Computed values

compound	case	functional	remark	shortest O-Hf bond distance [angstrom]	distance from O to its farthest bonded Hf neighbor [angstrom]	O(surface)-Ta(adsorbate) bond distance [angstrom]
hydroxyl-terminated monoclinic HfO2 (-111) (terminal OH: 2.3 nm⁻², bridging OH: 2.3 nm⁻², H2O: 2.3 nm⁻²)	surface O atom (bonded to 3 Hf, and to Ta of the adsorbate; 1.2 Å below the adsorbate-free surface's top heavy atom) beside the adsorbed product of the step O-H* + Ta(NMe2)5 → O-Ta(NMe2)4* + HNMe2, coverage 0.76 × 10¹⁴ cm⁻²	r2SCAN+rVV10	the product may have lower forms	2.21	2.49	2.17